We ran r²SCAN+rVV10 + transition-state theory with a kT/h prefactor on a near-interface Si dangling bond with two O and one Si back-bonds at SiO<sub>2</sub> on Si(110) (1.4 Å into the amorphous SiO2 from interface 1, total charge 0, reaction: Si-H + NH3 → Si-NH2 + H2) (remark: one path at one site in one model; an end point may not be fully relaxed; more than one step, with one saddle converged; not checked against measurements) and found that its log10 of the ZPE-corrected reverse rate constant in s⁻¹ at 125 °C is -13.8 and its log10 of the ZPE-corrected reverse rate constant in s⁻¹ at 400 °C is -2.7.
When one Au adatom on the Pt(111) surface biaxially compressed by 3% is calculated with transition-state theory on RPBE (remark: not checked against measurements; the adatom is partly embedded, or the surface buckles under it; probably depends on the cell's size; the prefactor is assumed, and may be tenfold off), the jump rate per path along the easiest diffusion direction at 25 °C is 5e+10 s⁻¹ and the jump rate per path along the easiest diffusion direction at 100 °C is 1.6e+11 s⁻¹.
We ran rev-vdW-DF2 on the band of the O-H stretch of OH bonded to Hf (one mode per cell) at the reacting site after the step Hf-O-H* + TiCl4 → Hf-O-TiCl3* + HCl (earlier: HfCl4 binds at O-H and loses Cl as HCl, then H2O replaces the grafted group's Cl with OH, releasing HCl (three times)) on α-cristobalite SiO2(101) with 4.9 single silanols per nm² (1.6 nm² cell) (remark: the product may have lower forms) and found that its ⟨d⟩ of the stretching bonds is 0.969 angstrom.
We ran harmonic transition-state theory on r²SCAN+rVV10//rev-vdW-DF2 on the reaction SiI<sub>2</sub>OCH(CH<sub>3</sub>)<sub>2</sub>* → CH<sub>3</sub>CH(CH<sub>3</sub>)O* + SiI<sub>2</sub>* on Si/Ti-terminated C54-TiSi<sub>2</sub>(131) (axes a < b < c) (remark: the same calculation in rev-vdW-DF2 missed its lab check on barriers; further bonds break past the saddle) and found that its log10 of the forward rate constant in s⁻¹ at 200 °C is 6.5, its log10 of the forward rate constant in s⁻¹ at 300 °C is 7.6, its log10 of the forward rate constant in s⁻¹ at 400 °C is 8.4 and its log10 of the site-normalized backward rate constant in s⁻¹ at unit coverages, 300 °C is 6.0.
We ran r2SCAN on an additional O atom in a-Cu<sub>50</sub>Zr<sub>50</sub> (in one cell, at the most stable site, with nearby atoms Zr 2.26, Zr 2.26, Zr 2.30, Zr 2.34, Zr 2.37, Zr 2.40 Å away, without zero-point energy) (remark: not checked against measurements; a site's energy may be too low, if the glass itself settled; a most stable site has a host atom moved to another place, and a lower one may have been missed; a learned potential made the glass) and found that its dissolution energy per atom from gaseous triplet O<sub>2</sub> at the most stable site is -5.83 eV.
We ran r²SCAN + one-dimensional multiphonon theory with HSE06 coupling on F at the O position (FO) in sinoite (disilicon dinitride oxide) (net spin 0 μB at charge +1 and 1 μB at charge 0) (remark: one charge is never the lowest (negative U); one vibration describes it poorly; from an extrapolated curve; other routes probably dominate; such values missed their lab check badly, and real capture can be far faster) and found that its electron trapping cross-section at 300 K, direct multiphonon mechanism, trap charge +1 before capture is 1.6e-16 cm².
When near-interface V_O in a Hf<sub>0.5</sub>Zr<sub>0.5</sub>O<sub>2</sub>/SiO<sub>2</sub>/Si(001) heterostructure (3.6 Å into the amorphous Hf0.5Zr0.5O2 from interface 2, the first interface of SiO2 with Hf0.5Zr0.5O2, at a site bonded to 1 Hf + 3 Zr) is calculated with HISS (remark: one site in one model; one charge is only metastable; the glass itself may hold the carrier; the defect moves or rebonds away from this site; a nearby site is lower; a lower state of another sort isn't counted; not converged with the cell's size; a lower structure may be missing; the same calculation in HSE06 missed its lab check), the +2/+1 trap level above the silicon valence band edge is 1.81 eV.
When the dissociation of Mo(PF<sub>3</sub>)<sub>6</sub>* into Mo(PF<sub>3</sub>)<sub>5</sub>* and PF<sub>3</sub>* on the Mo(110) surface precovered with PF<sub>3</sub> at 1.7 nm⁻² (1.75 nm² cell) is calculated with r²SCAN+rVV10//rev-vdW-DF2 (remark: the same calculation in rev-vdW-DF2 missed its lab check on clean surfaces' barriers; a lower path, on which other bonds change too, may exist; only an estimate, as no saddle converged; the clean surface's value is doubtful), the ΔΔE_TS (covered − clean, each vs. gas phase) is 0.05 eV.
When the O vacancy paired with C at the O position (VO–CO) in β-gallia [C2/m] (on the O site with 3 Ga neighbours at a mean 1.91 Å and the O site with 4 Ga neighbours at a mean 2.01 Å, net spin 1 μB at charge -1 and 0 μB at charge -2, in a metastable form at charge -2) is calculated with DD-r²SCAN (remark: one charge is never the lowest (negative U)), the configuration-coordinate difference ΔQ between the q = -1 and q = -2 equilibrium geometries is 3.14 amu^½ Å and the ΔR<sub>max</sub> between charge states -1 and -2 is 0.31 angstrom.
When subsurface Cl interstitial in Ti(0001) (1.9 Cl atoms/nm², most stable site up to 2.15 Å deep) is calculated with BEEF-vdW on rescaled rev-vdW-DF2 geometries (remark: the same calculation in rev-vdW-DF2 missed its lab check on pure metals; magnetic, but relaxed without spin), the reaction energy for HCl(g) → Cl(absorbed) + ½ H<sub>2</sub>(g) (negative if exothermic) is 0.67 eV and the energy with respect to surface-adsorbed Cl is 3.39 eV.
When an ordered monolayer of C6H6O (R-OH → RO* + H*, R = phenyl, H* on a surface anion) on clean RuO<sub>2</sub>(110) (3.4 molecules per nm², 2 per cell) is calculated with rev-vdW-DF2 (remark: r2SCAN+rVV10's magnetism here may be an artefact; without spin, though the layer may be magnetic), the average number of bonds to the surface is 1.5 per molecule, the mean d(O_mol–Ru_surf) is 2.03 angstrom and the adsorbate–substrate bond distance r(C–Ru) is 2.57 angstrom.
We ran LDA on r²SCAN+rVV10 geometries on a free-standing (101) film of 6 cation layers cut from tetragonal (P42/nmc) Hf0.5Zr0.5O2 (indexed on a 3.6 × 3.6 × 5.2 Å cell, Hf and Zr in alternate planes, bare, doped with 1 Y for Hf and 1 interstitial H per 45 Å² cell, dopants in the outermost cation layer) (remark: not checked against measurements) and found that its solution energy, taking up bixbyite Y<sub>2</sub>O<sub>3</sub> and H<sub>2</sub>O and giving off monoclinic HfO<sub>2</sub> is -2.108 eV per Y and its E<sub>vac</sub> offset change vs. undoped film (dopant-side face − far face) is -1.33 eV.
When a surface Hf atom (bonded to 4 O and 2 F, and to Cl of the adsorbate; 1.0 Å below the adsorbate-free surface's top heavy atom; Hf-O 2.02 to 2.24 Å, Hf-F 2.08 to 2.11 Å, Hf-adsorbate Cl 2.75 Å) beside intact adsorbed AlCl3 on monoclinic HfO<sub>2</sub>(001) after fluorination, with 7.6 F atoms/nm² in bridge sites (coverage 0.95 per nm²) is calculated with r²SCAN ΔSCF on r²SCAN+rVV10 geometries (remark: its lab check passed, but had no case like this; one of several forms of this termination; the surface is metastable, as it has a lower form; less sure for a transition metal in a compound), the Hf 4f7/2 core-level shift with respect to the substrate line is 0.64 eV, the Hf 4f7/2 XPS shift due to initial-state effects, measured from the substrate's own peak is 0.45 eV and the core-hole screening contribution to the Hf 4f7/2 BE shift relative to the substrate signal is 0.19 eV.
We ran r²SCAN with HSE06 band edges on Rh at the Zr position (RhZr) in hafnium zirconate [P2<sub>1</sub>] (an ordered alloy) and found that its lowest stable charge state is -5 e.
When the product complex of the gas-phase ligand exchange Ir(acac)(cod) + Al(CH3)3 → Ir(CH3)(cod) + Al(acac)(CH3)2 (singlet; acac: acetylacetonate, cod: 1,5-cyclooctadiene) is calculated with ωB97X-D3(BJ), the S − ΣS(free reactants) at 298 K, 1 bar is -204.8 J/(mol K), the length of the additional Ir-Al bond between the two reactants is 2.39 angstrom, the Mayer bond order of the extra iridium–aluminum bond connecting the two reactant fragments is 0.69, the length of the additional Ir-C bond between the two reactants is 2.11 angstrom, the Mayer bond order of the extra iridium–carbon bond connecting the two reactant fragments is 0.84 and the Hirshfeld charge of the first reactant fragment is 0.08 e.
We ran r2SCAN on vanadium at the Si position paired with a C-on-Si antisite in 4H-carborundum [P6<sub>3</sub>mc] (in its lowest form at each charge) (remark: its two charges lie on unlike sites or axes; not checked against measurements) and found that its charge-state transition level (1+/0) referenced to the VBM is 0.79 eV, its d(E<sub>T</sub> − E<sub>V</sub>)/dp, +1/0 level is 8 meV/GPa and its pressure coefficient of E<sub>C</sub> − ε(+1/0) is -6 meV/GPa.
When anatase TiO2 with 1 In for Ti and 1 interstitial Li in 16 formula units (lowest arrangement found, stress-free, space group Pmm2) is calculated with LDA (remark: not checked against measurements; functionals give different space groups), the computed bandgap is 2.0 eV.
We ran PBEsol ΔSCF on r²SCAN+rVV10 geometries on a surface O atom (bonded to H and 3 La; 0.5 Å above the adsorbate-free surface's top heavy atom) beside reacted H2S (split into SH (on La) and H (on O)) on bare (0001)-oriented slab of hexagonal La<sub>2</sub>O<sub>3</sub> (coverage 0.83 per nm²) (remark: its lab check passed, but had no case like this; other products may be lower; a little less sure, as it converged slowly) and found that its BE(O 1s) relative to E<sub>vac</sub> of the surface prior to adsorption (single-line experimental calibration) is 536.07 eV.
When a Zr atom (bonded to 5 O at 1.93 to 2.17 Å; 2.0 Å from the defect's centre; 1.4 Å into the amorphous ZrO2 from the interface) at an O vacancy (charge +2; 0.3 Å into the amorphous ZrO2 from the interface) in a stack of amorphous ZrO2 on amorphous SiO2 is calculated with PBEsol ΔSCF on HSE06 geometries (remark: atoms' shifts narrowly missed their lab check; one small model of the interface; includes a wider rearrangement of the stack; atoms move off their sites), the ΔE<sub>B</sub>(Zr 3d) relative to the same atom in the defect-free system is 0.93 eV, the initial-state contribution to the Zr 3d core-level shift relative to the same atom without the defect is 1.04 eV and the core-hole screening contribution to the Zr 3d shift with respect to the same atom in the absence of the defect is -0.11 eV.
When the recoil ejection of Cl from the surface of clean Si(100)-p(2×2) buckled-dimer surface after addition of 10.2 Cl atoms per nm² (kick along the outward normal to the Cl atom, which has 1 Cl-Si bond to the surface and is outermost, 1.18 nm² cell at 0 K) is calculated with r2SCAN, the length of the Cl-Si bond anchoring it to the surface prior to recoil is 2.04 angstrom and the Bader charge on the kicked Cl atom before the kick is -0.72 e.
We ran HSE06 on Ta at the Zr position (TaZr) in m-zirconium oxide (net spin 0 μB at charge +1 and 1 μB at charge 0) and found that its charge-state transition level (1+/0) referenced to the VBM is 4.61 eV and its charge-state transition level (1+/0) under the CBM is 0.68 eV.
We ran r²SCAN+rVV10 on the band of the symmetric In-O stretch of OH bonded to In and Zr (mixed with the Zr-O stretch of OH bonded to In and Zr; antisymmetric Zn-O stretch of O bonded to two Zn and Zr; one mode per cell) at the reacting site after the step O-ZrCl3* + H2O → O-ZrCl2(OH)* + HCl (earlier: ZrCl4 binds at O-H and loses Cl as HCl) on amorphous InGaZnO4 with 6.9 OH per nm² (1.2 nm² cell) (remark: such values missed their lab check in r2SCAN+rVV10; one small patch, and a learned potential made the glass; other bonds also changed, which the equation doesn't show; the product may have lower forms; less sure, as it couples to atoms that were held) and found that its harmonic frequency is 446 cm-1 and its ω<sub>harm</sub> (D in place of H) is 435 cm-1.
When a random distribution of interstitial boron in tetragonal copper dialuminide [I4/mcm] (2.9 per 100 lattice sites) is calculated with LDA on PBEsol geometries (remark: the interstitials may not be on their most stable site), the Fermi-level DOS per atom is 0.30 states/(eV atom).
When a Si vacancy near the interface of pseudomorphic Si on Si<sub>0.75</sub>Ge<sub>0.25</sub>(001) (7.6 Å into the Si0.75Ge0.25 from interface 1, at a site bonded to 1 Ge + 3 Si) is calculated with r2SCAN (remark: one site in one model; one charge is only metastable; the same calculation in HSE06 missed its lab check), the trap energy E<sub>T</sub> − E<sub>V</sub> for the +2/+1 transition, with respect to the Si<sub>0.75</sub>Ge<sub>0.25</sub> valence band is -0.20 eV.